Computed values

[r2SCAN+SOC] WSnO4 [Pnna], +2.25% biaxial strain in the (100) plane, other dimensions held: E_strained − E_unstrained = 8.802 meV/atom, average in-plane stress (σ_xx + σ_yy)/2 (tensile > 0) = 4.287 GPa